Cu2AgAu2Pd2 [C2/m], (001) face, slab thickness = 17.7 Å by HSEsol => density of states within about 0.2 eV of the Fermi energy 0.221 states/eV per atom
Fe2MnGe [F-43m], (110) face, slab thickness = 7.9 Å by hybrid DFT (HSE06) => density of states within about 0.2 eV of the Fermi energy 0.287 states/eV per atom, spin polarization P close to the Fermi level 7.85 %, largest local magnetic moment (spin contribution) 3.861 Bohr magnetons
ZrMgSb, (001) slab, film thickness ~7 Å, plane indexed on the ordered lattice by DFT (PBEsol) => density of states within about 0.2 eV of the Fermi energy 0.544 states/eV per atom
Hf2MoRu [P4/mmm] by DFT (r2SCAN) => density of states within about 0.2 eV of the Fermi energy 0.754 states/eV per atom, average band velocity magnitude at E_F 5.509 10⁵ m/s
HfY2P3 [I4/mmm], (001) face, slab thickness = 16.3 Å by DFT (r2SCAN) => density of states within about 0.2 eV of the Fermi energy 0.282 states/eV per atom
Ru4IrNiAl4 [P4mm] by DFT (PBEsol) => density of states within about 0.2 eV of the Fermi energy 0.803 states/eV per atom, Hill-averaged shear modulus G_H 111.0 GPa, polycrystalline Young's modulus (Hill) 287.1 GPa, C11 332.0 GPa, C12 170.6 GPa, C13 192.1 GPa
V2Hf2C3 [C2/m] by HISS => density of states within about 0.2 eV of the Fermi energy 0.254 states/eV per atom
Y6N5F [C2/m], (010) face, slab thickness = 5.2 Å by HSE12s => density of states within about 0.2 eV of the Fermi energy 0.529 states/eV per atom
NiCo2TaSi5 [P3m1], (11-20) face, slab thickness = 7.6 Å by hybrid DFT (HSE06) => density of states within about 0.2 eV of the Fermi energy 0.296 states/eV per atom
Ta5W4 [I4/mmm] by DFT (r2SCAN) => density of states within about 0.2 eV of the Fermi energy 0.749 states/eV per atom
Rh3W [P6_3/mmc], (10-11) face, slab thickness = 15.9 Å by DFT (PBEsol) => density of states within about 0.2 eV of the Fermi energy 0.896 states/eV per atom
Ni2CaP4 [Fddd], (010) face, slab thickness = 11.5 Å by hybrid DFT (HSE06) => density of states within about 0.2 eV of the Fermi energy 0.310 states/eV per atom